Calculated properties

Sr2Pt3CuZn4 (space group #115) by r2SCAN meta-GGA -> V/N 19.3 Å³/atom
La2YScO (space group P4/mmm) by r²SCAN+rVV10 -> intensity reflection coefficient at 450 nm 58 %, intensity reflection coefficient at 550 nm 59 %, intensity reflection coefficient at 633 nm 62 %, intensity reflection coefficient at 650 nm 62 %